First-principles data

* V2RuCoSi2 (Pmn21): BLYP (remark: doubtful: it includes the strain energy of another functional's geometry) energy of formation -0.3 eV/atom
* InGaAlAs3 (P3m1): PBEsol+D3 (remark: doubtful: it includes the strain energy of another functional's geometry) energy of formation -0.3 eV/atom
* PbGa2GeTe2 (C2/m), 2D sheet, thickness 1 layer: rev-vdW-DF2 energy of formation 0.0 eV/atom
* MnCo3 (Pmmm): PET-OMat-S (machine-learned potential) energy of formation 0.1 eV/atom